First-principles data

SevenNet-l3i5 (machine-learned potential) predicts that a Ge_{Si} center in FeB-type titanium monosilicide [No. 62] (1-in-16 replacement) has a substitutional energy of 0.4 eV.
PET-OMAD-S (machine-learned potential) gives a Bi_{Hf} center in HfPtS2Se2 [No. 44] (1-in-4 replacement) a substitutional energy of 3.8 eV.
PBE gives Pd substituting for Ni in NiSi2 [Fm-3m] (1 in 8) a substitutional energy of 0.7 eV.
PBE gives an Y_{Sc} center in cubic Laves phase ScFe2 (1-in-8 replacement) a substitutional energy of 0.7 eV.
r2SCAN+SOC gives a W_{Hf} center in HfZr3CN3 [No. 47] (1-in-4 replacement) (remark: doubtful: it includes the strain energy of another functional's geometry) a substitutional energy of 4.2 eV.
PET-OMAD-S (machine-learned potential) predicts that a K_{Ba} center in BaPtSi3 [No. 107] (1-in-5 replacement) has a substitutional energy of 1.8 eV.
PET-OMat-S (machine-learned potential) predicts that an Ag_{Ru} center in CsCl-type ruthenium aluminide (1-in-16 replacement) has a substitutional energy of 0.4 eV.
PBEsol predicts that a Bi_{Ta} center in TaNbC2 [No. 187] (1-in-8 replacement) has a substitutional energy of 6.2 eV.
PET-MAD-S 1.6 (machine-learned potential) gives an I_{Se} center in rock-salt lead selenide [No. 225] (1-in-16 replacement) a substitutional energy of 0.5 eV.
PET-OMAD-S (machine-learned potential) predicts that a Sb_{S} center (site 1 of 4) in Nb2WMoS8 [No. 187] (1-in-24 replacement) (remark: doubtful: it includes the strain energy of another functional's geometry) has a substitutional energy of 2.1 eV.
PET-OMAD-S+D3(BJ) (machine-learned potential) predicts that a Cl_{S} center (site 2 of 3) in Sb2STe2 [No. 156] (1-in-9 replacement) has a substitutional energy of -0.3 eV.
PBE+D3(BJ) predicts that a Te_{Se} center in NbWS2Se2 [No. 187] (1-in-8 replacement) has a substitutional energy of 0.8 eV.
RPBE predicts that a Nb_{Ti} center in half-Heusler TiFeSb (1-in-8 replacement) (remark: doubtful: it includes the strain energy of another functional's geometry) has a substitutional energy of 0.2 eV.
PET-OMat-S (machine-learned potential) predicts that a Cl_{S} center (next to 1 Be and 3 Zn) in Mg2BeZn2S5 [No. 160] (1-in-20 replacement) has a substitutional energy of 0.7 eV.
PBE gives a Bi_{Si} center (site 4 of 4) in TiSiC2 [No. 156] (1-in-12 replacement) a substitutional energy of 3.6 eV.
r2SCAN predicts that a Sb_{Se} center (site 1 of 4) in NbWMo2Se8 [No. 25] (1-in-16 replacement) (remark: doubtful: it includes the strain energy of another functional's geometry) has a substitutional energy of 2.1 eV.